Simulation summary

ZnRh<sub>3</sub>Hf<sub>4</sub> (I4/mmm); r2SCAN meta-GGA; partial DOS of Hf 5d states at E<sub>F</sub> per eV and Hf atom 0.60; partial DOS of Rh 4d states at E<sub>F</sub> per eV and Rh atom 0.42; partial DOS of Zn 3d states at E<sub>F</sub> per eV and Zn atom 0.006
ScCoGa2 (Cmcm); r2SCAN meta-GGA; partial DOS of Sc 3d states at E<sub>F</sub> per eV and Sc atom 0.80; partial DOS of Co 3d states at E<sub>F</sub> per eV and Co atom 1.16; partial DOS of Ga 4s states at E<sub>F</sub> per eV and Ga atom 0.033; partial DOS of Ga 4p states at E<sub>F</sub> per eV and Ga atom 0.35
D03 Fe<sub>3</sub>Ge; r2SCAN meta-GGA; partial DOS of Fe 3d states at E<sub>F</sub> per eV and Fe atom 0.79; partial DOS of Ge 4s states at E<sub>F</sub> per eV and Ge atom 0.036; partial DOS of Ge 4p states at E<sub>F</sub> per eV and Ge atom 0.23
Ca2PtCu3Al4 (P-4m2); r2SCAN meta-GGA; partial DOS of Ca 3d states at E<sub>F</sub> per eV and Ca atom 0.46; partial DOS of Pt 5d states at E<sub>F</sub> per eV and Pt atom 0.28; partial DOS of Cu 3d states at E<sub>F</sub> per eV and Cu atom 0.10; partial DOS of Al 3p states at E<sub>F</sub> per eV and Al atom 0.54
Pt3Sb (I4/mmm); r2SCAN meta-GGA; partial DOS of Pt 5d states at E<sub>F</sub> per eV and Pt atom 0.14; partial DOS of Sb 5s states at E<sub>F</sub> per eV and Sb atom 0.007; partial DOS of Sb 5p states at E<sub>F</sub> per eV and Sb atom 0.085
Ir<sub>2</sub>W (Cmcm); r2SCAN meta-GGA; partial DOS of W 5d states at E<sub>F</sub> per eV and W atom 0.43; partial DOS of Ir 5d states at E<sub>F</sub> per eV and Ir atom 0.58
RhBa<sub>4</sub>O<sub>2</sub> (Cmcm); r2SCAN+rVV10; partial DOS of Ba 5d states at E<sub>F</sub> per eV and Ba atom 0.48; partial DOS of Rh 4d states at E<sub>F</sub> per eV and Rh atom 0.15; partial DOS of O 2p states at E<sub>F</sub> per eV and O atom 0.055
Y<sub>6</sub>GeP<sub>2</sub>S<sub>3</sub> (C2/m); r2SCAN meta-GGA; partial DOS of Y 4d states at E<sub>F</sub> per eV and Y atom 0.40; partial DOS of Ge 4s states at E<sub>F</sub> per eV and Ge atom 0.002; partial DOS of Ge 4p states at E<sub>F</sub> per eV and Ge atom 0.14; partial DOS of P 3p states at E<sub>F</sub> per eV and P atom 0.065; partial DOS of S 3p states at E<sub>F</sub> per eV and S atom 0.056
Ga<sub>2</sub>Zr (Imma); r2SCAN meta-GGA; partial DOS of Zr 4d states at E<sub>F</sub> per eV and Zr atom 0.32; partial DOS of Ga 4s states at E<sub>F</sub> per eV and Ga atom 0.005; partial DOS of Ga 4p states at E<sub>F</sub> per eV and Ga atom 0.055
Sn<sub>2</sub>ZrSc<sub>3</sub>N<sub>2</sub> (P3m1); r2SCAN meta-GGA; partial DOS of Sc 3d states at E<sub>F</sub> per eV and Sc atom 0.46; partial DOS of Zr 4d states at E<sub>F</sub> per eV and Zr atom 0.83; partial DOS of Sn 5s states at E<sub>F</sub> per eV and Sn atom 0.023; partial DOS of Sn 5p states at E<sub>F</sub> per eV and Sn atom 0.21; partial DOS of N 2p states at E<sub>F</sub> per eV and N atom 0.050
ZnCuZr<sub>4</sub> (P4/mmm); r2SCAN meta-GGA; partial DOS of Zr 4d states at E<sub>F</sub> per eV and Zr atom 0.84; partial DOS of Cu 3d states at E<sub>F</sub> per eV and Cu atom 0.11; partial DOS of Zn 3d states at E<sub>F</sub> per eV and Zn atom 0.014
MgLa<sub>3</sub>N (Pmmm); r2SCAN+rVV10; partial DOS of La 5d states at E<sub>F</sub> per eV and La atom 1.18; partial DOS of La 4f states at E<sub>F</sub> per eV and La atom 0.10; partial DOS of N 2p states at E<sub>F</sub> per eV and N atom 0.15